Calculated properties

[PBE] Cu₄AgCo (Cm, #8) (remark: doubtful): density of electronic states g(E) within roughly 0.2 eV on either side of the Fermi level = 0.805 states/eV per atom
[LDA] MnFe2CoNi2 (P2/m), +1.6% uniaxial strain along [010]: density of electronic states g(E) within roughly 0.2 eV on either side of the Fermi level = 0.777 states/eV per atom, spin polarisation near the Fermi level = -54.10 %, largest local magnetic moment (spin contribution) = 3.397 Bohr magnetons
[r2SCAN] HgTe (P6422) (remark: doubtful): density of electronic states g(E) within roughly 0.2 eV on either side of the Fermi level = 0.032 states/eV per atom
[MS2] ordered FeS₀.₅Te₀.₅, 2D sheet, +4.8% in-plane uniaxial strain perpendicular to the shortest lattice vector: density of electronic states g(E) within roughly 0.2 eV on either side of the Fermi level = 0.652 states/eV per atom